compound & symmetry & method & ΔE$_{f}$ [eV/atom] \\
\hline
trigonal SrMg$_{2}$As$_{2}$O$_{8}$ & P$\bar{3}$, #147 & AM05 & -2.04 \\